ZrAsTe (Immm) was studied in r2SCAN meta-GGA, where its N(EF) including spin-orbit coupling equals 0.09 per eV per atom.
Ag2Pd5Hf (I4/mmm) was studied in r2SCAN meta-GGA, where its electronic density of states at the Fermi level N(EF) equals 0.32 per eV per atom.
Sn2AgMg3 (P4/mmm) was studied in r2SCAN meta-GGA, where its electronic density of states at the Fermi level N(EF) equals 0.41 per eV per atom.
TiK2I2Cl4 (I4/mmm) was studied in r2SCAN+rVV10, where its Ti–Cl nearest-neighbor distance equals 2.32 angstrom, its Ti–I nearest-neighbor distance equals 2.79 angstrom and its K–I nearest-neighbor distance equals 3.58 angstrom.
Within HSE06 hybrid DFT, HgKRbF6 (P3m1) is found to have a maximum absolute local magnetic moment on Hg (atomic-sphere integration) of 0.59 Bohr magnetons and a maximum absolute local magnetic moment on F (atomic-sphere integration) of 0.24 Bohr magnetons.
Within r2SCAN meta-GGA, Ni2Zr6N (C2/m) is found to have a stiffness coefficient c11 of 197 GPa, a stiffness coefficient c12 of 80.6 GPa, a stiffness coefficient c13 of 97.0 GPa, a stiffness coefficient c22 of 229 GPa, a stiffness coefficient c23 of 93.9 GPa and a stiffness coefficient c33 of 185 GPa.
AlHg2CuSe4 (I-4) was studied in r2SCAN+rVV10, where its pressure derivative of the band gap equals 49.9 meV/GPa, its computed volume deformation potential of the band gap aV equals -3.13 eV, its computed direct band gap deformation potential ∂Eg,dir/∂ln V equals -3.13 eV and its bulk modulus B equals 62.6 GPa.
Within r2SCAN meta-GGA, Al2BaP2 (P21/c) is found to have a hull distance of 19 meV atom⁻¹, a cohesive energy per atom of 4.10 eV atom⁻¹ and a calculated density of 3.45 g/cm³.